First-principles data

formula & case & method & remark & result \\
\hline
a-InGaZnO (In:Ga:Zn = 1:3:2) & In atom (bonded to 6 O at 2.10 to 2.47 Å), quenched structure 1, no defects & HSE06 on r²SCAN geometries & such values missed their lab check, which had only other elements; a learned potential made the glass; the sign means little, as η is near 1 & quadrupole coupling C_Q of ¹¹⁵In 209 MHz \\
low-density a-InGaZnO4 (ρ = 5.53 g/cm³) & In atom (bonded to 5 O at 2.05 to 2.27 Å), quenched structure 4, no defects & LAK on r²SCAN geometries & such values missed their lab check, which had only other elements; a learned potential made the glass; the sign means little, as η is near 1 & quadrupole coupling C_Q of ¹¹⁵In 233 MHz \\
amorphous In-Ga-O with In:Ga = 3:1 & In atom (bonded to 6 O; 3.63 Å from the defect) at an O vacancy holding one H (charge +1; as H on metal; the missing O was bonded to 2 In and 2 Ga; nearest metals Ga at 2.0 Å, In at 2.1 Å, Ga at 2.3 Å, In at 2.7 Å and Ga at 3.3 Å) & LAK on r²SCAN geometries & such values missed their lab check, which had only other elements; a learned potential made the glass & quadrupole coupling C_Q of ¹¹⁵In -96 MHz \\
a-InGaZnO (In:Ga:Zn = 1:4:1) & In atom (bonded to 5 O at 2.09 to 2.25 Å), quenched structure 1, no defects & r²SCAN with semicore states & such values missed their lab check, which had only other elements; a learned potential made the glass; the sign means little, as η is near 1 & quadrupole coupling C_Q of ¹¹⁵In 279 MHz \\
a-InGaZnO (In:Ga:Zn = 1:1:4) & In atom (bonded to 5 O; 3.45 Å from the defect) at interstitial H (charge +1; as a hydroxyl; nearest metals Zn at 2.5 Å, Zn at 2.5 Å, Zn at 2.6 Å, Zn at 2.7 Å and Ga at 3.2 Å) & HSE06 on r²SCAN geometries & such values missed their lab check, which had only other elements; a learned potential made the glass & quadrupole coupling C_Q of ¹¹⁵In -268 MHz \\
a-InGaZnO (In:Ga:Zn = 4:1:1) & In atom (bonded to 6 O; 2.95 Å from the defect) at interstitial H (charge +1; as a hydroxyl; nearest metals Ga at 2.4 Å, In at 2.6 Å, In at 2.6 Å, In at 2.9 Å and Ga at 3.2 Å) & r2SCAN meta-GGA & such values missed their lab check, which had only other elements; a learned potential made the glass; the sign means little, as η is near 1 & quadrupole coupling C_Q of ¹¹⁵In -123 MHz; field-gradient asymmetry η 0.96 \\
a-InGaZnO (In:Ga:Zn = 2:1:2) & In atom (bonded to 6 O; to 7 O without the defect; 3.26 Å from the defect) at interstitial H (charge +1; as a hydroxyl; nearest metals Ga at 2.3 Å, Ga at 2.5 Å, Zn at 2.7 Å, Ga at 3.3 Å and In at 3.3 Å) & LAK on r²SCAN geometries & such values missed their lab check, which had only other elements; a learned potential made the glass; includes a lasting rearrangement of the glass; the sign means little, as η is near 1 & quadrupole coupling C_Q of ¹¹⁵In 130 MHz \\
amorphous In-Zn-O with In:Zn = 1:1 & In atom (bonded to 5 O; to 6 O without the defect; 2.06 Å from the defect) at an O vacancy (charge 0; the missing O was bonded to 2 In and 1 Zn; nearest metals Zn at 1.7 Å, In at 1.7 Å, In at 2.1 Å, In at 3.2 Å and In at 3.4 Å) & HSE06 on r²SCAN geometries & such values missed their lab check, which had only other elements; a learned potential made the glass & quadrupole coupling C_Q of ¹¹⁵In -269 MHz \\
a-InGaZnO (In:Ga:Zn = 2:1:1) & In atom (bonded to 5 O and 1 H; to 5 O without the defect; 2.08 Å from the defect) at interstitial H (charge -1; as H on metal; nearest metals Ga at 1.8 Å, In at 2.1 Å, Zn at 2.6 Å, Zn at 2.7 Å and In at 3.0 Å) & LAK on r²SCAN geometries & such values missed their lab check, which had only other elements; a learned potential made the glass; usually not the lowest form at this charge & quadrupole coupling C_Q of ¹¹⁵In -172 MHz \\
a-InGaZnO (In:Ga:Zn = 1:2:1) & In atom (bonded to 6 O; 2.85 Å from the defect) at interstitial H (charge -1; as H on metal; nearest metals Zn at 1.6 Å, In at 1.9 Å, Ga at 2.8 Å, In at 2.9 Å and In at 2.9 Å) & LAK on r²SCAN geometries & such values missed their lab check, which had only other elements; a learned potential made the glass; usually not the lowest form at this charge & quadrupole coupling C_Q of ¹¹⁵In 147 MHz \\
a-InGaZnO (In:Ga:Zn = 3:1:1) & In atom (bonded to 5 O; 3.98 Å from the defect) at an O vacancy holding one H (charge -1; as H on metal; the missing O was bonded to 2 In and 1 Zn; nearest metals Ga at 1.1 Å, Zn at 1.8 Å, Zn at 2.0 Å, In at 3.3 Å and Zn at 3.4 Å) & LAK on r²SCAN geometries & such values missed their lab check, which had only other elements; a learned potential made the glass; it may ionize in a larger cell; metals trap two of the electrons, and in HSE06 such forms are almost never as stable as charge +1; the sign means little, as η is near 1 & quadrupole coupling C_Q of ¹¹⁵In -215 MHz \\
amorphous In-Zn-O with In:Zn = 2:1 & In atom (bonded to 6 O at 2.09 to 2.52 Å), quenched structure 1, no defects & r2SCAN meta-GGA & such values missed their lab check, which had only other elements; a learned potential made the glass & quadrupole coupling C_Q of ¹¹⁵In 263 MHz; field-gradient asymmetry η 0.32 \\
a-InGaZnO (In:Ga:Zn = 3:2:1) & In atom (bonded to 5 O; 3.19 Å from the defect) at interstitial H (charge -1; as H on metal; nearest metals In at 1.9 Å, In at 1.9 Å, Zn at 2.7 Å, In at 3.2 Å and In at 3.3 Å) & LAK on r²SCAN geometries & such values missed their lab check, which had only other elements; a learned potential made the glass; usually not the lowest form at this charge & quadrupole coupling C_Q of ¹¹⁵In 172 MHz \\
a-InGaZnO (In:Ga:Zn = 3:1:2) & In atom (bonded to 5 O; 3.96 Å from the defect) at interstitial H (charge -1; as a hydroxyl; nearest metals In at 2.7 Å, In at 2.8 Å, In at 2.8 Å, Ga at 2.9 Å and Zn at 3.3 Å) & HSE06 on r²SCAN geometries & such values missed their lab check, which had only other elements; a learned potential made the glass; it may ionize in a larger cell; metals trap two of the electrons, and in HSE06 such forms are almost never as stable as charge +1 & quadrupole coupling C_Q of ¹¹⁵In 279 MHz \\
a-InGaZnO (In:Ga:Zn = 10:1:1) & In atom (bonded to 6 O; 3.15 Å from the defect) at interstitial H (charge -1; as H on metal; nearest metals In at 1.9 Å, In at 2.2 Å, In at 2.6 Å, In at 3.2 Å and In at 3.3 Å) & LAK on r²SCAN geometries & such values missed their lab check, which had only other elements; a learned potential made the glass; usually not the lowest form at this charge & quadrupole coupling C_Q of ¹¹⁵In 98 MHz \\
non-crystalline In2O3 & In atom (neighbours O at 2.11, 2.14, 2.14, 2.16 and 2.43 Å; H at 1.89 Å; nearest metal In at 3.23 Å; 1.89 Å from the defect) at interstitial H (charge -1; as H on metal; nearest metals In at 1.9 Å, In at 1.9 Å, In at 2.6 Å, In at 2.6 Å and In at 3.8 Å) & LAK on r²SCAN geometries & such values missed their lab check, which had only other elements; a learned potential made the glass; usually not the lowest form at this charge & quadrupole coupling C_Q of ¹¹⁵In 201 MHz; field-gradient asymmetry η 0.49 \\
amorphous In-Zn oxide (In:Zn = 5:1) & In atom (bonded to 4 O at 2.01 to 2.13 Å), defect-free, quenched sample 1 & r²SCAN with semicore states & such values missed their lab check, which had only other elements; a learned potential made the glass & quadrupole coupling C_Q of ¹¹⁵In 343 MHz \\
amorphous In-Ga-O with In:Ga = 2:1 & In atom (bonded to 5 O; 3.34 Å from the defect) at interstitial H (charge -1; as H on metal; nearest metals In at 1.9 Å, In at 1.9 Å, Ga at 2.5 Å, Ga at 2.6 Å and In at 3.2 Å) & r2SCAN meta-GGA & such values missed their lab check, which had only other elements; a learned potential made the glass; usually not the lowest form at this charge; includes a lasting rearrangement of the glass & quadrupole coupling C_Q of ¹¹⁵In 128 MHz; field-gradient asymmetry η 0.58 \\
a-InGaZnO (In:Ga:Zn = 4:2:3) & In atom (bonded to 6 O; 3.97 Å from the defect) at an O vacancy holding two H (charge 0; as two H on metals; the missing O was bonded to 3 In and 1 Zn; nearest metals Zn at 2.1 Å, In at 2.2 Å, In at 2.3 Å, In at 2.5 Å and Zn at 3.1 Å) & HSE06 on r²SCAN geometries & such values missed their lab check, which had only other elements; a learned potential made the glass & quadrupole coupling C_Q of ¹¹⁵In -121 MHz \\
a-InGaZnO (In:Ga:Zn = 1:1:2) & In atom (bonded to 6 O; 3.51 Å from the defect) at an O vacancy (charge 0; the missing O was bonded to 2 Ga and 1 Zn; nearest metals Ga at 1.4 Å, Ga at 1.4 Å, Zn at 2.1 Å, In at 3.1 Å and Zn at 3.2 Å) & HSE06 on r²SCAN geometries & such values missed their lab check, which had only other elements; a learned potential made the glass & quadrupole coupling C_Q of ¹¹⁵In 200 MHz \\
amorphous In-Ga-Zn oxide (In:Ga:Zn = 5:1:6) & In atom (bonded to 6 O; to 7 O without the defect; 3.96 Å from the defect) at an O vacancy holding one H (charge -1; as H on metal; the missing O was bonded to 1 In and 3 Zn; nearest metals Zn at 1.6 Å, Zn at 1.8 Å, In at 2.0 Å, Zn at 2.2 Å and Zn at 3.1 Å) & r2SCAN meta-GGA & such values missed their lab check, which had only other elements; a learned potential made the glass; it may ionize in a larger cell; metals trap two of the electrons, and in HSE06 such forms are almost never as stable as charge +1 & quadrupole coupling C_Q of ¹¹⁵In 211 MHz; field-gradient asymmetry η 0.15 \\
amorphous In-Ga-O with In:Ga = 1:1 & In atom (bonded to 5 O; 3.45 Å from the defect) at an O vacancy holding one H (charge -1; as H on metal; the missing O was bonded to 1 In and 2 Ga; nearest metals Ga at 1.9 Å, Ga at 2.0 Å, In at 2.2 Å, In at 3.1 Å and Ga at 3.2 Å) & r2SCAN meta-GGA & such values missed their lab check, which had only other elements; a learned potential made the glass; it may ionize in a larger cell; metals trap two of the electrons, and in HSE06 such forms are almost never as stable as charge +1 & quadrupole coupling C_Q of ¹¹⁵In -255 MHz; field-gradient asymmetry η 0.36 \\
a-InGaZnO (In:Ga:Zn = 5:1:3) & In atom (bonded to 5 O; 3.59 Å from the defect) at an O vacancy holding two H (charge 0; as two H on metals; the missing O was bonded to 3 In and 1 Zn; nearest metals In at 2.0 Å, In at 2.5 Å, Zn at 2.5 Å, In at 2.7 Å and In at 2.8 Å) & r2SCAN meta-GGA & such values missed their lab check, which had only other elements; a learned potential made the glass; includes a lasting rearrangement of the glass & quadrupole coupling C_Q of ¹¹⁵In -74 MHz; field-gradient asymmetry η 0.79 \\